When orthorhombic AgAu3Al4O8 (Imm2) is calculated with r²SCAN, the mixing energy relative to AgAlO2 and AuAlO2 in the P63/mmc structure is -8.661 meV/atom.